We ran DFT (LDA) on SnSi$_2$O$_6$ (space group C222) (ordered C222 structure with 67% unlike-atom pairs) and found that its calculated band gap is 3.23 eV.

We ran PET-OMat-S (machine-learned potential) on MnFePtNi (space group Pmmm) (at 3 GPa) and found that its V/N is 11.8 Å³ per atom.

We ran PET-OMat-S (machine-learned potential) on PbMgSe2 (space group Cm) and found that its compression modulus is 51 GPa.

We ran HSE06+D3 on C14H8S2 (space group P21/c) (at 4 GPa) and found that its distance from S to its farthest first-shell neighbor is 1.709 Å and its ΔV/V is -18.23 %.

When Co5Ir (space group P4/mmm) is calculated with DFT (LDA), the electronic density of states near the Fermi level (within about 0.2 eV) is 1.365 states/eV per atom, the spin polarization near the Fermi level is -29.68 % and the largest on-site spin moment is 1.592 μB.

When Pt$_2$Co$_5$Ni$_3$ intermetallic (space group P3m1) is calculated with EAM (force field), the V/N is 11.7 Å³ per atom.

We ran MACE-MPA-0 (machine-learned potential) on Li$_2$AgAsSeS$_3$ (space group Cm) (+2.4% (100) biaxial strain, out-of-plane dimension fixed) and found that its total energy per atom referenced to zero strain is 5.374 meV atom⁻¹ and its average in-plane normal stress (+ tensile, − compressive) is 1.507 GPa.

We ran DFT (r2SCAN) on calcium uranium silicide (CaUSi$_4$) (space group I-4m2) (remark: doubtful: it includes the strain energy of another functional's geometry) and found that its energy relative to the ordered Pmma structure is -3.640 meV atom⁻¹.